First-principles data

With r2SCAN on HSE06 geometries, we obtain for Fe on Ga's site next to interstitial N in wurtzite GaN [P63mc] (charge +2, spin 2, about C1 symmetry, nucleus: Ga with 4 N at 1.93 to 1.96 Å, 3.18 Å from the atom with the most spin) (remark: may be spin-contaminated) a quadrupole coupling eQVzz/h of ⁶⁹Ga of -8.07 MHz and a net spin on the atom (in its Voronoi cell) of 0.009 electrons.

Calculations on an O atom (neighbours Ga at 1.86 Å (which has 3 O), Ga at 1.91 Å (4 O), Zn at 1.98 Å (4 O); 2.84 Å from the defect) at an O vacancy holding one H (charge -1; as H on metal; the missing O was bonded to 1 Ga and 3 Zn; nearest metals Ga at 1.8 Å, Zn at 2.6 Å, Zn at 2.6 Å, Zn at 2.7 Å and Ga at 2.8 Å) in amorphous Ga-Zn-O with Ga:Zn = 1:1 with HSE06 on r2SCAN geometries (remark: such values missed their lab check; a learned potential made the glass; metals trap two of the electrons; includes a lasting rearrangement of the glass) yield a quadrupole coupling C_Q of ¹⁷O of 6.00 MHz and a field-gradient asymmetry η of 0.43.